Computed values

orthorhombic Cs2LiGaAs2 (Pmma, #51) by HSE06 with spin-orbit coupling => HSE06+SOC band gap 0.30 eV, E_inv (HSE06, negative for inverted bands) 0.57 eV